Q: What does PET-MAD-S 1.6 (machine-learned potential) give for La6Pd3PtGe4 (C2)?
A: The volume per atom is 25.4 Å³ per atom.